DFT results

formula  system  method  remark  log10 of the equilibrium fractional coverage of the molecular (non-dissociated) precursor state at 250 °C, ignoring its reactions
dehydrated a-SiO₂ (1.4 free OH nm⁻², strained and exposed Si)  AsH3 adsorbed, 1.45 nm² cell, gas at 10 Pa  transition-state theory on rev-vdW-DF2//r²SCAN+rVV10  not checked against measurements; one patch of a glass that a learned potential made; the slab has a lower form  -8.5